[mBEEF] orthorhombic Li2TlCl3 in Immm, (010) facet, slab thickness = 10.2 Å: CBM depth below vacuum = 2.64 eV